First-principles data

crystal & case & method & remark & binding energy of the Ru 3d5/2 photoemission line (zero at the Fermi level, calibrated using one measured line) [eV] & ruthenium 3d5/2 core-electron binding energy shift (ΔCEBE) from the same level in the substrate [eV] \\
\hline
Ru(0001), with a quarter layer of O in hcp hollows (2×2) & surface Ru atom (bonded to 9 Ru, and to F of the adsorbate; 1.2 Å below the adsorbate-free surface's top heavy atom) beside reacted hexafluorobutadiene (split into F (on Ru) and C4F5 (on O and Ru)), coverage 0.99 per nm² & PBEsol ΔSCF on r²SCAN+rVV10 geometries & its lab check passed, but had no case like this; other products may be lower & 279.74 & -0.25 \\